HfO4Sn (P2/c) by DD-RSH-CAM with spin-orbit coupling => calculated DD-RSH-CAM minimum direct gap minus fundamental gap 0.04 eV
BaCaGa4O8 (Imm2) by DD-RSH-CAM with spin-orbit coupling => calculated DD-RSH-CAM minimum direct gap minus fundamental gap 0.00 eV
Ga4O9Sr3 (P-1) by DD-RSH-CAM with spin-orbit coupling => calculated DD-RSH-CAM minimum direct gap minus fundamental gap 0.05 eV
La2O7Pt2 (Fd-3m) by DD-RSH-CAM with spin-orbit coupling => calculated DD-RSH-CAM minimum direct gap minus fundamental gap 0.18 eV
ordered Hg0.5Zn0.5O (R-3m) by DD-RSH-CAM with spin-orbit coupling => calculated DD-RSH-CAM minimum direct gap minus fundamental gap 0.13 eV
K6Se4Zn (P6_3mc) by DD-RSH-CAM with spin-orbit coupling => calculated DD-RSH-CAM minimum direct gap minus fundamental gap 0.00 eV
AgHgS (C2/m) by DD-RSH-CAM with spin-orbit coupling => calculated DD-RSH-CAM minimum direct gap minus fundamental gap 0.11 eV
high carnegieite (AlNaO4Si) by DD-RSH-CAM => calculated DD-RSH-CAM minimum direct gap minus fundamental gap 0.05 eV
GaNaP (C2/m) by DD-RSH-CAM with spin-orbit coupling => calculated DD-RSH-CAM minimum direct gap minus fundamental gap 0.36 eV
NbNi2ScSn2 (R3m) by DD-RSH-CAM with spin-orbit coupling => calculated DD-RSH-CAM minimum direct gap minus fundamental gap 0.61 eV
benitoite-type BaO9Si4 by DD-RSH-CAM with spin-orbit coupling => calculated DD-RSH-CAM minimum direct gap minus fundamental gap 0.21 eV
RbSbSe2 (P-1) by DD-RSH-CAM with spin-orbit coupling => calculated DD-RSH-CAM minimum direct gap minus fundamental gap 0.10 eV
Ba2N3Ta (C2/c) by DD-RSH-CAM with spin-orbit coupling => calculated DD-RSH-CAM minimum direct gap minus fundamental gap 0.01 eV
ordered Mg0.5Hg0.5O (R-3m) by DD-RSH-CAM with spin-orbit coupling => calculated DD-RSH-CAM minimum direct gap minus fundamental gap 0.51 eV
orthorhombic SiSr2 by DD-RSH-CAM with spin-orbit coupling => calculated DD-RSH-CAM minimum direct gap minus fundamental gap 0.00 eV
Be4KP3 (P4/mmm) by DD-RSH-CAM => calculated DD-RSH-CAM minimum direct gap minus fundamental gap 0.34 eV